Calculated properties

amorphous multicomponent oxide with In, Ga and Zn cations in a mole ratio of 1:3:6, Ga atom (bonded to 4 O at 1.81 to 1.89 Å), undefected host, quenched structure no. 6 | r2SCAN with semicore states (remark: such values missed their lab check; a learned potential made the glass) | NQCC C_Q for Ga-71: 19.5 MHz